Computed values

formula	space group	case	functional	volume [Å3/atom]
C₅Ta₃W₂	R3̄m	biaxially strained by +1.5% in the (0001) plane	r²SCAN	11